Computed values

r2SCAN gives Nb2LaO6 (C2/m) a ħω_p,a of 0.65 eV, a plasma energy along the b direction of 3.73 eV and a plasma energy along the c direction of 0.29 eV. r2SCAN predicts that the (312) face of PdHf2 (I4/mcm) has a work function φ of 4.0 eV.